BaSrS3 [I41md] by WC (remark: doubtful: it includes the strain energy of another functional's geometry) => E_form -1.67 eV/atom
Ti4Si3Ge [Fmmm] by r²SCAN => lattice constant a 7.317 angstrom, b lattice parameter 7.610 angstrom, c 8.509 angstrom